Calculated properties

β-Ga2O3 (C2/m) with Ti on 8.33% of the Ga sites (3.2×10²¹ cm⁻³), periodic array of neutral dopants, site beside 6 O, at the undoped r2SCAN lattice, no spin-orbit coupling by TASK on r²SCAN geometries (remark: not checked against measurements) → mean energy of the lowest minority-spin Ti d level in the conduction band (above the valence band edge) 6.03 eV, bottom of the lowest minority-spin Ti d level in the conduction band (above the valence band edge) 5.69 eV, top of the lowest minority-spin Ti d level in the conduction band (above the valence band edge) 6.33 eV, filling of the lowest minority-spin Ti d level in the conduction band 0.0 %, share on Ti of the lowest minority-spin Ti d level in the conduction band 83 %
Ti-doped InGaZnO$_{4}$ (R3m, 25% of In sites substituted, 3.1×10²¹ cm⁻³), crystal with Ga and Zn in separate layers, periodic array of neutral dopants, at the undoped r2SCAN lattice, no spin-orbit coupling by LAK on r²SCAN geometries (remark: not checked against measurements; dopant states pin the Fermi level, so the carrier count is an estimate) → mean energy of the lowest minority-spin Ti d level in the conduction band (above the valence band edge) 4.20 eV, bottom of the lowest minority-spin Ti d level in the conduction band (above the valence band edge) 3.87 eV, top of the lowest minority-spin Ti d level in the conduction band (above the valence band edge) 4.34 eV, filling of the lowest minority-spin Ti d level in the conduction band 0.0 %, share on Ti of the lowest minority-spin Ti d level in the conduction band 68 %